Simulation summary

Crystal & Symmetry & Theory & Computed electronic band gap [eV] \\
\hline
portlandite (Ca(OH)$_2$) & - & DFT-HSE06 & 6.1 \\
CsSbS$_2$ & P2$_1$/c & DFT-HSE06 & 2.6 \\
LiPbI3 & P21/m & DFT-HSE06 & 3.3 \\
Mg$_8$Hg$_7$SiO$_{16}$ & C2/m & B3LYP & 1.5 \\